Computed values

Formula; Symmetry; System; Theory; Lowest optical phonon at the zone centre (negative if imaginary) [cm⁻¹]
indium gallium aluminum oxide InGa₂AlO₆; R3, rhombohedral; -; MACE-MPA-0+D3(BJ) (machine-learned potential); 144.8
wurtzite ZnO; P63mc; +2.4% uniaxial strain along [0001], other dimensions held; DFT-PBE; 92.25
Ge1 Si7; P4̄3m, cubic; -; GFN1-xTB (tight binding); 99.53
Re1 S1 Se1; P6̄m2, hexagonal; -; PBE+D3(BJ); 29.65
Ag2 Ca1 I1 N1; P4/mmm, tetragonal; -; PET-MAD-S 1.6 (machine-learned potential); 67.40
barium gallium hydride BaGa₂H₂; P3̄m1, trigonal; +3% uniaxial strain along [0001], other dimensions held; PET-MAD-S 1.6 (machine-learned potential); 92.74
nickel silicide Ni₂Si; Fm3̄m, cubic; -; DFT-PBE; 238.4
rock-salt TiN; Fm-3m; -1% uniaxial strain along [001]; PW91; 500.2